1. tetragonal Fe$_{2}$RuZnN (iron ruthenium zinc nitride) (P4/mmm): r²SCAN electric field gradient (EFG) V$_{zz}$ at iron nuclei -9.06 ×10²¹ V/m², Fe-site field-gradient asymmetry parameter 0.41, electric field gradient (EFG) V$_{zz}$ at ruthenium nuclei 1.52 ×10²¹ V/m², Ru-site field-gradient asymmetry parameter 0.00, magnitude of C$_{Q}$(Ru) 16.9 MHz, frequency of the uppermost Ru NQR line 5.07 MHz
2. orthorhombic Ti$_{3}$RhC (titanium rhodium carbide) (Cmcm): r²SCAN hyperbolic bandwidth 0.00 eV, average interband ε₂ between 800 and 2500 nm 42
3. HgUI4 (C2/c): r2SCAN+rVV10 band center ε_5p − E$_{VBM}$ of occupied I states -2.78 eV
4. tetragonal FeZn$_{2}$Al intermetallic (I4/mmm): r²SCAN max. atomic-sphere spin moment m$_{s}$ 2.24 μ_B
5. trigonal Ti$_{2}$Ta$_{6}$W intermetallic (P$\bar{3}$m1): r²SCAN electric field gradient (EFG) V$_{zz}$ at titanium nuclei -1.01 ×10²¹ V/m², Ti-site field-gradient asymmetry parameter 0.00, magnitude of C$_{Q}$(Ti) 6.02 MHz, frequency of the uppermost Ti NQR line 1.29 MHz, electric field gradient (EFG) V$_{zz}$ at tungsten nuclei -2.34 ×10²¹ V/m², W-site field-gradient asymmetry parameter 0.00
6. NaGeOsO5 (C2/c): r²SCAN density-of-states mass of conduction electrons 2.6 m_0, N$_{c}$ at 300 K 1e+20 cm^-3, energy of the next same-spin conduction band above the lowest conduction band 0.00 eV, hole effective mass m$_{h}$* 1.1 m_0, m$_{h}$* (DOS) 5.1 m_0, effective valence band density of states (300 K) 2.9e+20 cm^-3
7. B-type Tb$_{2}$Si$_{2}$O$_{7}$: r²SCAN average QTAIM charge of Tb 2.28 e, average QTAIM charge of Si 3.31 e, average QTAIM charge of O -1.60 e
8. orthorhombic La$_{3}$YSe$_{4}$ (lanthanum yttrium selenide) (Cmmm): r2SCAN+rVV10 R at λ = 450 nm 16 %, R at λ = 550 nm 31 %, R at λ = 633 nm 46 %, R at λ = 650 nm 52 %